Within PBEsol ΔSCF on r2SCAN geometries, the W<sub>Hf</sub>–Y<sub>Zr</sub> complex in HZO (HfZrO<sub>4</sub>) (Pc, monoclinic) (polar orthorhombic phase, Hf and Zr in alternate (001) planes, charge +1, atom: Y with 8 O at 2.21 to 3.00 Å, part of the defect) (remark: such values missed their lab check, which had only other elements) is found to have an Y 3d BE shift referenced to the yttrium-on-hafnium defect with charge -1 of 0.48 eV.

Within r2SCAN ΔSCF, the Nb<sub>Hf</sub>–Y<sub>Hf</sub> complex in monoclinic hafnia (charge 0, atom: Y with 7 O at 2.15 to 2.33 Å, part of the defect) (remark: such values missed their lab check, which had only other elements) is found to have an Y 3d BE shift referenced to the yttrium-on-hafnium defect with charge -1 of 0.34 eV, an initial-state Y 3d binding-energy shift with respect to the Y_Hf defect with charge -1 of 0.35 eV and a core-hole screening contribution to the Y 3d binding-energy shift with respect to substitutional Y_Hf with charge -1 of -0.01 eV.

The Al<sub>Y</sub>–O<sub>i</sub> complex in cubic yttria (Ia-3, cubic) (charge +2, on the Y site with 6 O at 2.25 to 2.33 Å, atom: Y with 6 O at 2.19 to 2.69 Å, 3.6 Å from the defect) was studied in HSE06 ΔSCF on r2SCAN geometries (remark: such values missed their lab check, which had only other elements), where its Y 3d binding energy shift with respect to the corresponding site in the pristine bulk equals 0.93 eV and its Y 3d XPS chemical shift vs. the mean of all yttrium sites in the defect-free crystal equals 0.90 eV.

Within r2SCAN ΔSCF, Ca on Al's site next to Y on Al's site in α-Al2O3 (R-3c) (charge -1, atom: Y with 9 O at 2.04 to 3.07 Å, part of the defect) (remark: such values missed their lab check, which had only other elements) is found to have an Y 3d BE shift referenced to the yttrium-on-aluminum defect with charge 0 of -0.46 eV, an initial-state Y 3d binding-energy shift with respect to the Y_Al defect with charge 0 of -0.43 eV and a core-hole screening contribution to the Y 3d binding-energy shift with respect to substitutional Y_Al with charge 0 of -0.03 eV.